Mg3Au2Hg [P4/mmm]; r2SCAN meta-GGA; crystal density: 10.00 g/cm3; formation energy ΔEcp relative to the most competing phases: -5 meV atom⁻¹; atomization energy per atom: 2.56 eV atom⁻¹; D(EF): 0.26 per eV per atom
CsMo2I2Br5 [I-42d]; r2SCAN+U+rVV10; transport spin polarization for the optimal current direction: 0.0 %; max. AM spin splitting: 0.00 eV; mean altermagnetic band splitting: 0.000 eV; altermagnetic (AM) stabilisation energy ΔE = min(E_non-AM) − min(EAM): -0.7 meV per magnetic atom
ThFe2Ni3 intermetallic [No. 191]; r2SCAN meta-GGA; net magnetic moment μ: 1.10 μB per atom
Ce2Ir7 intermetallic [No. 166]; DFT (PBE); formation energy per atom: -0.53 eV atom⁻¹